SrRh6Sn6 (Immm)
functional: r²SCAN
400–700 nm absorption cross section per volume of a sphere in water in the small-particle limit: 16 μm²/μm³
700–1350 nm absorption cross section per volume of a sphere in water in the small-particle limit: 3.5 μm²/μm³

Ca-Pd-Pt-Zn compound Ca2PdPtZn (Imm2, orthorhombic)
functional: r²SCAN
400–700 nm absorption cross section per volume of a sphere in water in the small-particle limit: 25 μm²/μm³
700–1350 nm absorption cross section per volume of a sphere in water in the small-particle limit: 8.6 μm²/μm³

Hf-Rh-Zn compound Hf3RhZn2 (P4/mmm, tetragonal)
functional: r²SCAN
400–700 nm absorption cross section per volume of a sphere in water in the small-particle limit: 17 μm²/μm³
700–1350 nm absorption cross section per volume of a sphere in water in the small-particle limit: 4.5 μm²/μm³

Gd-Ga compound GdGa2 (P6/mmm, hexagonal)
functional: r²SCAN
400–700 nm absorption cross section per volume of a sphere in water in the small-particle limit: 14 μm²/μm³
700–1350 nm absorption cross section per volume of a sphere in water in the small-particle limit: 5.9 μm²/μm³

niobium gallium boride Nb2GaB (P63/mmc, hexagonal)
functional: r²SCAN
400–700 nm absorption cross section per volume of a sphere in water in the small-particle limit: 10 μm²/μm³
700–1350 nm absorption cross section per volume of a sphere in water in the small-particle limit: 5.1 μm²/μm³

hafnium rhodium nitride Hf3RhN (Cmcm, orthorhombic)
functional: r²SCAN
400–700 nm absorption cross section per volume of a sphere in water in the small-particle limit: 18 μm²/μm³
700–1350 nm absorption cross section per volume of a sphere in water in the small-particle limit: 4.6 μm²/μm³

Sc5Al2Bi2 (Cmce)
functional: r²SCAN
400–700 nm absorption cross section per volume of a sphere in water in the small-particle limit: 16 μm²/μm³
700–1350 nm absorption cross section per volume of a sphere in water in the small-particle limit: 6.7 μm²/μm³

Pd3Zn2In2 (C2/m)
functional: r²SCAN
400–700 nm absorption cross section per volume of a sphere in water in the small-particle limit: 27 μm²/μm³
700–1350 nm absorption cross section per volume of a sphere in water in the small-particle limit: 3.6 μm²/μm³

Mg-Rh-Ga compound MgRh5Ga4 (P4/mmm, tetragonal)
functional: r²SCAN
400–700 nm absorption cross section per volume of a sphere in water in the small-particle limit: 15 μm²/μm³
700–1350 nm absorption cross section per volume of a sphere in water in the small-particle limit: 6.2 μm²/μm³

platinum zinc bismuth phosphide Pt7ZnBi2P2 (I4/mmm, tetragonal)
functional: r²SCAN
400–700 nm absorption cross section per volume of a sphere in water in the small-particle limit: 13 μm²/μm³
700–1350 nm absorption cross section per volume of a sphere in water in the small-particle limit: 4.2 μm²/μm³

Mg-Zn-Al compound Mg6ZnAl (P-6m2, hexagonal)
functional: r²SCAN
400–700 nm absorption cross section per volume of a sphere in water in the small-particle limit: 5.5 μm²/μm³
700–1350 nm absorption cross section per volume of a sphere in water in the small-particle limit: 1.5 μm²/μm³

Ni-Ru-Ga compound Ni2RuGa3 (P4/mmm, tetragonal)
functional: r²SCAN
400–700 nm absorption cross section per volume of a sphere in water in the small-particle limit: 20 μm²/μm³
700–1350 nm absorption cross section per volume of a sphere in water in the small-particle limit: 6.4 μm²/μm³

Ca2Ag (C2/m)
functional: r²SCAN
400–700 nm absorption cross section per volume of a sphere in water in the small-particle limit: 66 μm²/μm³
700–1350 nm absorption cross section per volume of a sphere in water in the small-particle limit: 4.2 μm²/μm³

mercury bismuth antimonide HgBiSb (P21/m, monoclinic)
functional: r2SCAN+rVV10
400–700 nm absorption cross section per volume of a sphere in water in the small-particle limit: 7.5 μm²/μm³
700–1350 nm absorption cross section per volume of a sphere in water in the small-particle limit: 2.1 μm²/μm³

yttrium rhodium iridium boride Y2Rh3Ir3B4 (P2/m, monoclinic)
functional: r²SCAN
400–700 nm absorption cross section per volume of a sphere in water in the small-particle limit: 16 μm²/μm³
700–1350 nm absorption cross section per volume of a sphere in water in the small-particle limit: 4.0 μm²/μm³

Ba-Pt-Au compound BaPt2Au (R-3m, rhombohedral)
functional: r²SCAN
400–700 nm absorption cross section per volume of a sphere in water in the small-particle limit: 23 μm²/μm³
700–1350 nm absorption cross section per volume of a sphere in water in the small-particle limit: 3.2 μm²/μm³

indium antimonide InSb3 (Cmcm, orthorhombic)
functional: r2SCAN+rVV10
400–700 nm absorption cross section per volume of a sphere in water in the small-particle limit: 8.3 μm²/μm³
700–1350 nm absorption cross section per volume of a sphere in water in the small-particle limit: 2.3 μm²/μm³

zirconium germanide ZrGe3 (Cmcm, orthorhombic)
functional: r²SCAN
400–700 nm absorption cross section per volume of a sphere in water in the small-particle limit: 9.9 μm²/μm³
700–1350 nm absorption cross section per volume of a sphere in water in the small-particle limit: 3.6 μm²/μm³

Zr-Ga compound Zr3Ga4 (Cmcm, orthorhombic)
functional: r²SCAN
400–700 nm absorption cross section per volume of a sphere in water in the small-particle limit: 13 μm²/μm³
700–1350 nm absorption cross section per volume of a sphere in water in the small-particle limit: 5.8 μm²/μm³

Th3CmO8 (R-3m)
functional: r²SCAN
400–700 nm absorption cross section per volume of a sphere in water in the small-particle limit: 3.5 μm²/μm³
700–1350 nm absorption cross section per volume of a sphere in water in the small-particle limit: 2.1 μm²/μm³

Ti-Fe-Ru compound Ti2FeRu (Fm-3m, cubic)
functional: r²SCAN
400–700 nm absorption cross section per volume of a sphere in water in the small-particle limit: 6.6 μm²/μm³
700–1350 nm absorption cross section per volume of a sphere in water in the small-particle limit: 2.3 μm²/μm³

Sc2WAl3 (P63/mmc)
functional: r²SCAN
400–700 nm absorption cross section per volume of a sphere in water in the small-particle limit: 13 μm²/μm³
700–1350 nm absorption cross section per volume of a sphere in water in the small-particle limit: 5.1 μm²/μm³

Pb2SbBr (R-3m)
functional: r2SCAN+rVV10
400–700 nm absorption cross section per volume of a sphere in water in the small-particle limit: 7.4 μm²/μm³
700–1350 nm absorption cross section per volume of a sphere in water in the small-particle limit: 1.6 μm²/μm³

CaRhAsF (P4/nmm, tetragonal)
functional: r²SCAN
400–700 nm absorption cross section per volume of a sphere in water in the small-particle limit: 13 μm²/μm³
700–1350 nm absorption cross section per volume of a sphere in water in the small-particle limit: 9.6 μm²/μm³